Calculations on Sn on Si's site in beta-Si3N4 (space group P63/m) (charge -1, spin 1/2, about Cs symmetry, nucleus: Si with 4 N at 1.69 to 1.77 Å, 3.0 Å from the atom with the most spin, mean of 2 alike) with r2SCAN on HSE06 geometries (remark: this charge is never the stable one; the isotropic part lacks core polarization) yield a ²⁹Si isotropic hf coupling (Axx + Ayy + Azz)/3 of -2.20 MHz and an anisotropic ²⁹Si hyperfine constant b (A∥ = a + 2b) of -0.93 MHz.
Calculations on an O atom (bonded to 3 In; 3.20 Å from the defect) at an O vacancy (charge +2; the missing O was bonded to 2 In and 1 Ga; nearest metals In at 2.3 Å, Ga at 2.9 Å, In at 3.0 Å, Ga at 3.7 Å and Ga at 3.8 Å) in amorphous InGaZnO4 with LAK on r2SCAN geometries (remark: such values missed their lab check; a learned potential made the glass; the sign means little, as η is near 1) yield a ¹⁷O QCC (C_Q) of -3.93 MHz.
With r2SCAN on r2SCAN+rVV10 geometries, we obtain for an N atom (in C12H33N4Zr; bonded to H, 2 C and Zr; donating an H bond to O) of reacted Zr(NEtMe)4 (turned into C12H33N4Zr (with H from the slab, on O)) on α-SiO2(0001) (quartz) with 9.7 geminal Si–OH groups per nm² (0.70 nm⁻² coverage) (remark: other products may be lower) a Bader atomic charge q(N) in the electronic ground state of -1.22 e, a Bader charge on N in the core-hole state, including the charge of the hole of -1.21 e and an increase in the adsorbate's Bader electron population with the core hole (an overestimate of the charge transfer) of 0.08.
Calculations on the surface reaction SiH2CH2CHCH2_ads → SiHCH2CHCH2_ads + H_ads on CoSi2(110), Co/Si termination with harmonic transition-state theory on r2SCAN+rVV10//rev-vdW-DF2 (remark: the same calculation in rev-vdW-DF2 missed its lab check on barriers) yield a log₁₀ of the forward rate constant kf (s⁻¹) at 200 °C of 11.8, a log₁₀ of the forward rate constant kf (s⁻¹) at 300 °C of 12.1 and a log₁₀ of the forward rate constant kf (s⁻¹) at 400 °C of 12.3.
Calculations on a Hf substitutional on Ga (Hf_Ga) in GaN (each chemical potential set to the energy per atom of the pure element) with r2SCAN with HSE06 band edges (remark: not checked against measurements) yield an energy of defect formation with the Fermi level at the gap centre of -2.16 eV and a thermodynamically stable charge state at EF = E_VBM + Eg/2 of 1 e.
Calculations on a 180° ferroelectric domain wall lying in the (10-10) plane of wurtzite Al0.667Gd0.333N (zigzag inversion domain boundary (IDB*), single random configuration of 216 sites) with r2SCAN+rVV10 yield an a-axis length of the single-domain crystal of 3.357 Å and a cell length c (monodomain) of 5.209 Å.
With r2SCAN+rVV10, we obtain for NaCl-type AlN with magnesium substituting for 4.17% of the cations and oxygen for 4.17% of the anions (zero external stress, random alloy modelled by one Al46Mg2N46O2 SQS) a cell volume per cation of 16.53 Å^3.
With HSE, we obtain for the N–H complex (N_O–H_i) in monoclinic HfO2 (space group P2_1/c) (charge +1, spin 1/2, on the O site with 3 Hf at a mean 2.08 Å, about C1 symmetry, nucleus: O with 4 Hf at 2.15 to 2.29 Å, 2.57 Å from the atom with the most spin) (remark: this charge is never the stable one) a ¹⁷O hyperfine coupling (Axx + Ayy + Azz)/3 of -8.36 MHz, an A_dip(¹⁷O) (A∥ = A_iso + 2A_dip) of -6.39 MHz, a quadrupolar coupling constant χ of oxygen-17 of -0.45 MHz, an asymmetry parameter η of 0.69, a Voronoi atomic spin population ρ of 0.035 electrons and a s-orbital spin population in the atom's PAW sphere of 0.001 electrons.
Calculations on molybdenum in place of an nickel atom in amorphous Ni50Ta50 (site average) with RPBE on r2SCAN geometries (remark: not checked against measurements; a learned potential made the glass; only 2 sites gave a value) yield a formation energy of the substitutional atom, bulk Mo and Ni references of 1.01 eV.
With r2SCAN+rVV10, we obtain for the band of the antisymmetric Si-H stretch of SiH2 bonded to Ge and Si (one mode per cell) at the reacting site after the step Si2H6(g) → Si2H5* + H* (at neighbouring atoms of two dimers in one row (bare Ge and bare Ge)) on clean (2 × 1) Ge(001) surface (simulation cell of 2.6 nm²) (remark: not checked against measurements; this method's intensities are noisy on Si and Ge, and weak ones by twofold or more; the product may have lower forms) an infrared intensity I⊥ (per cell, field perpendicular to the surface plane) of 0.0 km/mol.
Calculations on N on P's site in zinc-blende InP (space group F-43m) (charge 0) with r²SCAN yield a mean QTAIM charge q(In) of 4 atoms 2.2 Å from the centre of the defect of 0.96 e, a mean QTAIM charge q(P) of 11 atoms 4.1 Å from the centre of the defect of -0.83 e and a mean QTAIM charge q(In) of 4 atoms 4.9 Å from the centre of the defect of 0.82 e.
With harmonic transition-state theory on rev-vdW-DF2, we obtain for *MoO2Cl2 → *MoO2Cl + *Cl on Mo(321) predosed with oxygen to 10.8 atoms nm⁻² (A = 1.11 nm²) (remark: this method missed its lab check on clean surfaces' barriers; the layer rearranges into a higher form than its reference, and a lower one may exist; may be too fast, as any rise to the separated fragments isn't counted; further bonds break past the saddle) a log10 of the reactive sticking coefficient at 300 °C, neglecting site blocking by the layer of 0.0.
With transition-state theory on optB88-vdW//r2SCAN+rVV10, we obtain for the reaction C3H9OSi* + H2 → C3H10OSi + H* at a full inhibitor layer of (dimethylamino)trimethylsilane (bound by SiMe3(NMe2) + H* → SiC3H9* + C2H7N; 2.7 per nm²) on amorphous Al2O3 with 7.2 OH per nm² (1.11 nm² cell, gas at 10 Pa) (remark: r2SCAN+rVV10 missed its lab check on layers' densities and losses; one patch of a glass that a learned potential made; the slab has a lower form) an Arrhenius parameter Ea for the rate constant from the adsorbed state at 250 °C of 2.12 eV, a log10 of the forward rate constant from the adsorbed state (s⁻¹) at 250 °C of -10.2, a log10(k_rev/s⁻¹) at 250 °C of 10.1 and a log10 of the reaction probability per surface collision at 250 °C of -22.0.
With GGA-PBEsol, we obtain for N migration by the interstitial mechanism in fcc Ir (space group Fm-3m) (path: the lowest for long-range travel) (remark: this method missed its lab check) a lowest principal component of the activation elastic dipole tensor, transition state minus the orientation average of the ground state (positive if the crystal expands) of -8.4 eV, a second-largest eigenvalue of the migration dipole tensor P_sad − ⟨Pgs⟩, ground state averaged over its orientations, positive sign for dilation of 6.0 eV and a max. principal value of the migration dipole tensor, transition state minus orientational average of the ground state (> 0 for expansion) of 6.0 eV.
With r2SCAN (VASP), we obtain for interstitial N at the intrinsic stacking fault on (111) in Ru (space group Fm-3m) (remark: not checked against measurements) a segregation energy at the lowest-energy site in the fault (negative = bound) of 1.050 eV and a segregation energy at the lowest-energy site near the fault (negative = bound) of 0.112 eV.
With RPBE + defect scattering theory, we obtain for off-center N on Pt's site in Pt2Al3 (space group P-3m1) (remark: not checked against measurements) an average residual resistivity per at.% over crystal directions, dilute limit of 33.1 μΩ cm per at.%.
With HSE06 + one-dimensional multiphonon theory, we obtain for the As–vacancy complex (As_Si–v_C) in 4H-SiC (hk configuration, Si(h) and C(k) sites, total magnetic moment 1 μ_B for q = 0 and 0 μ_B for q = -1) (remark: depends on where the coupling is taken; such values missed their lab check badly, and real capture can be far faster) an electron-capture cross section of the 0 charge state at 300 K, direct multiphonon process of 1.3e-15 cm², an electron-capture cross section of the 0 charge state at 150 K, direct multiphonon process of 1.6e-15 cm², an electron-capture cross section of the 0 charge state at 450 K, direct multiphonon process of 1.1e-15 cm², a Cn (300 K, direct multiphonon capture, defect charge q = 0 before capture) of 2.5e-08 cm³/s and a local Arrhenius activation energy of the electron-capture cross-section σn at about 300 K, trap charge 0 before capture of -0.01 eV.
Calculations on CH3NH2 on δ-Ni2Si(100), Ni-terminated, in the b < a < c axis setting with r2SCAN+rVV10//rev-vdW-DF2 (remark: the same calculation in rev-vdW-DF2 missed its lab check) yield a binding energy to the surface (negative if bound) of -1.59 eV and an E_form (ref. CH4(g), NH3(g), H2(g)) of -0.44 eV.
With r²SCAN, we obtain for Y:Hf0.5Zr0.5O2 in the antipolar Pbca phase, 6.25 cation% Y, with compensating V_O on 1.56% of O sites (film constrained in plane to the (111) net of the polar phase, biaxially strained by +3%, own lowest-energy orientation, alloy modeled by one Hf15Zr15Y2O63 SQS) (remark: not checked against measurements) an energy above the polar Pca2_1 film of 1.0 meV per formula unit.
Calculations on Ag on Ti's site in rock-salt TiN (space group Fm-3m) with GGA-PBEsol (remark: not checked against measurements) yield a trace of the relaxation volume tensor of 5.9 Å^3, a strain derivative of the formation energy under tensile biaxial strain in the (001) plane of -178 meV/% and a formation energy change per unit tensile strain under [100] uniaxial stress of -74 meV/%.
Calculations on the reaction Al(N(CH3)2)2(EtCp)* → Al(N(CH3)2)(EtCp)* + N(CH3)2* on Al/Co-terminated CoAl(110) with rev-vdW-DF2 yield a r(Al···N) of the scissile bond in the transition structure of 2.53 Å, an abs(ν_imag) at the TS, rigid slab of 97 cm-1, a transition-state net Bader charge of the adsorbate of -0.92 e and a zero-point energy correction to the forward activation energy of -0.03 eV.
With LAK, we obtain for NiTe (space group R-3m) (r2SCAN structure) (remark: without dispersion, so weakly bound layers or chains may lie too far apart) an a-axis ρ₀λ figure of merit in the constant-mean-free-path approximation of 10.1 ×10⁻¹⁶ Ω m², a (ρ₀λ)_c, constant mean free path of 17.0 ×10⁻¹⁶ Ω m² and a ρ0λ from the directionally averaged conductivity in the constant-mean-free-path approximation of 11.7 ×10⁻¹⁶ Ω m².
With GGA-PBEsol, we obtain for zinc blende AlN with Zn on 16.7% of the cation sites and V on 8.33% of the cation sites (stress-free, one quasi-random Al36Zn8V4N48 cell) (remark: not checked against measurements; a structure has almost no gap, so the k-mesh may be too coarse) a ΔE vs. wurtzite (B4) of 70.3 meV per formula unit.
Calculations on gaseous TeH(SH) (name: hydrido(sulfanyl)tellurium) with r2SCAN-D4//ωB97X-D3(BJ) (remark: not checked against measurements) yield an ionization energy without geometry relaxation of 8.83 eV, an AIE of 8.28 eV, a vertical EA of 0.21 eV, an electron affinity E(optimized neutral) − E(optimized anion) of 1.21 eV and an anion vertical detachment energy of 2.01 eV.